{"formula": "isolated Sn atom on substrate-free 1T-HfSe₂ single layer with a cross-layer Se vacancy pair on nearest-neighbour top and bottom sites", "case": "where it lands", "xc": "r2SCAN+rVV10", "remark": "the spin state depends on the k-mesh", "site-projected moment of Sn (Hirshfeld scheme) [Bohr magnetons]": 0.87, "total spin moment of the cell [Bohr magnetons]": 2}